crystal  symmetry  method  volume [Å³ per atom]
L11 NiCu  R3̄m  WC  10.9
sodium iron arsenide NaFeAs  P4/nmm  MACE-MPA-0 (machine-learned potential)  16.7